[r2SCAN+rVV10] parallel bilayer of MgCl2 on ZrS2 with its upper layer shifted 5/12 of the cell's long diagonal from AbC CaB stacking, strain-matched to a common lattice, stacking letters run upward with anion sites capitalized, AbC AbC falls at 1/3 (remark: not checked against measurements): E − E(AbC AbC) = 7.56 meV per unit cell, vdW gap d_vdW (atomic plane to atomic plane) = 3.149 angstrom, electrostatic potential difference (vacuum above minus vacuum below) = 91.1 mV